DFT results

AuZrGe (P-6m2) was studied in WC, where its density of electronic states g(E) within roughly 0.4 eV on either side of the Fermi level equals 0.492 states/eV per atom.
Zr2Se (Cmcm) was studied in optB88-vdW, where its density of electronic states g(E) within roughly 0.4 eV on either side of the Fermi level equals 0.612 states/eV per atom.
PdMo3Se8 (R-3) was studied in r2SCAN, where its density of electronic states g(E) within roughly 0.4 eV on either side of the Fermi level equals 0.299 states/eV per atom, its spin polarization near the Fermi level equals -45.92 %, its G_VRH equals 53.24 GPa, its Hill-averaged Young's modulus equals 135.6 GPa, its maximum zone-centre vibrational frequency of the computational cell equals 217.5 cm^-1 and its maximum atom-resolved spin moment equals 1.631 μ_B.
Al3PdSr (Fmm2) was studied in r2SCAN, where its density of electronic states g(E) within roughly 0.4 eV on either side of the Fermi level equals 0.420 states/eV per atom.
Within PBEsol, TiN (Cmcm) (on the lattice of MoN) is found to have a density of electronic states g(E) within roughly 0.4 eV on either side of the Fermi level of 0.612 states/eV per atom.
Within optB88-vdW, InCdMg (F-43m) is found to have a density of electronic states g(E) within roughly 0.4 eV on either side of the Fermi level of 0.381 states/eV per atom.
Within PBEsol, Cu4SO3 (I-42m) is found to have a density of electronic states g(E) within roughly 0.4 eV on either side of the Fermi level of 0.503 states/eV per atom, a maximum zone-centre vibrational frequency of the computational cell of 515.5 cm^-1 and an energy of mixing ΔE_mix (reference states: CuO and CuS, both in space group P42/mmc) of 63.39 meV per atom.
Within r2SCAN, Co4Ge (I4/m) is found to have a density of electronic states g(E) within roughly 0.4 eV on either side of the Fermi level of 0.737 states/eV per atom, a spin polarization near the Fermi level of -55.13 %, a maximum zone-centre vibrational frequency of the computational cell of 266.0 cm^-1 and a maximum atom-resolved spin moment of 1.737 μ_B.
Within r2SCAN, tungsten(VI) sulfide (WS3) (Imma) is found to have a density of electronic states g(E) within roughly 0.4 eV on either side of the Fermi level of 0.493 states/eV per atom and a maximum zone-centre vibrational frequency of the computational cell of 494.3 cm^-1.
CoFe2Ir6Zr3 (C2/m) was studied in BEEF-vdW, where its density of electronic states g(E) within roughly 0.4 eV on either side of the Fermi level equals 1.030 states/eV per atom, its spin polarization near the Fermi level equals -14.13 % and its maximum atom-resolved spin moment equals 2.366 μ_B.
Within rVV10, Ti5S2Se6Te2 (P3m1) (+2% biaxial strain in the (0001) plane, other dimensions held) is found to have a density of electronic states g(E) within roughly 0.4 eV on either side of the Fermi level of 0.516 states/eV per atom, an energy difference ΔE with respect to the unstrained lattice of 7.277 meV per atom and an average in-plane normal stress (+ tensile, − compressive) of 2.397 GPa.
Within TASK, NbSrO3 (R-3c) is found to have a density of electronic states g(E) within roughly 0.4 eV on either side of the Fermi level of 0.250 states/eV per atom.
Within HSE06, MoNbTi6Ge4 (C2/m) is found to have a density of electronic states g(E) within roughly 0.4 eV on either side of the Fermi level of 0.576 states/eV per atom.
Within PBEsol, strontium iron niobate (Sr2FeNbO6) (Fm-3m) (remark: not the ground state) is found to have a density of electronic states g(E) within roughly 0.4 eV on either side of the Fermi level of 0.299 states/eV per atom and a maximum atom-resolved spin moment of 3.409 μ_B.
Within r2SCAN-L, Al3Cd3Sb3SO2 (Cm) is found to have a density of electronic states g(E) within roughly 0.4 eV on either side of the Fermi level of 0.123 states/eV per atom.
Within LDA, TaTi2C3 (P4/nmm) is found to have a density of electronic states g(E) within roughly 0.4 eV on either side of the Fermi level of 0.250 states/eV per atom.
Ge4S5Se3 (Pm) was studied in LDA, where its density of electronic states g(E) within roughly 0.4 eV on either side of the Fermi level equals 0.185 states/eV per atom.
Within r2SCAN, Co3Cu (Immm) is found to have a density of electronic states g(E) within roughly 0.4 eV on either side of the Fermi level of 0.859 states/eV per atom, a spin polarization near the Fermi level of -71.06 %, a maximum zone-centre vibrational frequency of the computational cell of 272.0 cm^-1 and a maximum atom-resolved spin moment of 1.992 μ_B.
Within PBEsol, WTa2Ti (Immm) is found to have a density of electronic states g(E) within roughly 0.4 eV on either side of the Fermi level of 1.168 states/eV per atom and a maximum zone-centre vibrational frequency of the computational cell of 236.5 cm^-1.
Within PBEsol, WMg3As3 (Cmcm) is found to have a density of electronic states g(E) within roughly 0.4 eV on either side of the Fermi level of 0.408 states/eV per atom.
Within HISS+SOC, BaAuAgSn2 (F222) is found to have a density of electronic states g(E) within roughly 0.4 eV on either side of the Fermi level of 0.320 states/eV per atom.
Within SCAN, AlCr4 (C2/m) is found to have a density of electronic states g(E) within roughly 0.4 eV on either side of the Fermi level of 0.624 states/eV per atom.
Within rSCAN, Al4Pt5AgLa2 (Cmmm) (remark: doubtful) is found to have a density of electronic states g(E) within roughly 0.4 eV on either side of the Fermi level of 0.463 states/eV per atom.
Within r2SCAN, SrAuO2 (R-3m) is found to have a density of electronic states g(E) within roughly 0.4 eV on either side of the Fermi level of 1.140 states/eV per atom and a maximum zone-centre vibrational frequency of the computational cell of 680.8 cm^-1.
Within PBEsol, Sn4Cu (Ccce) is found to have a density of electronic states g(E) within roughly 0.4 eV on either side of the Fermi level of 0.431 states/eV per atom, a G_VRH of 17.59 GPa, a Hill-averaged Young's modulus of 48.19 GPa, a maximum zone-centre vibrational frequency of the computational cell of 159.0 cm^-1, a Poisson's ratio (Hill) of 0.370 and a polycrystalline P-wave velocity of 3.332 km/s.
Within SG4, CuTi3N2 (P6_3/mmc) (lattice fixed to that of Ti3ZnN2) is found to have a density of electronic states g(E) within roughly 0.4 eV on either side of the Fermi level of 0.653 states/eV per atom.
Cu2Al3 (P-3m1) was studied in r2SCAN, where its density of electronic states g(E) within roughly 0.4 eV on either side of the Fermi level equals 0.221 states/eV per atom and its maximum zone-centre vibrational frequency of the computational cell equals 360.9 cm^-1.
Within LDA, V3HfO8 (Immm) is found to have a density of electronic states g(E) within roughly 0.4 eV on either side of the Fermi level of 0.515 states/eV per atom, a spin polarization near the Fermi level of 88.35 % and a maximum atom-resolved spin moment of 1.088 μ_B.
Ga6N2P3As (P3m1) (+3% biaxial strain in the (0001) plane) was studied in PBEsol, where its density of electronic states g(E) within roughly 0.4 eV on either side of the Fermi level equals 0.062 states/eV per atom, its energy difference ΔE with respect to the unstrained lattice equals 18.22 meV per atom and its average in-plane normal stress (+ tensile, − compressive) equals 5.344 GPa.
SnPb5S5Te (P3m1) (-3% (11-20) biaxial strain, out-of-plane dimension fixed) was studied in rVV10, where its density of electronic states g(E) within roughly 0.4 eV on either side of the Fermi level equals 0.089 states/eV per atom.
Within HSE06, SnGe2Sb2Te6 (R3m) (at 4 GPa) is found to have a density of electronic states g(E) within roughly 0.4 eV on either side of the Fermi level of 0.189 states/eV per atom.
Within r2SCAN+rVV10, Nb2Ni3RhAl6 (I4mm) (at 5 GPa) is found to have a density of electronic states g(E) within roughly 0.4 eV on either side of the Fermi level of 0.440 states/eV per atom.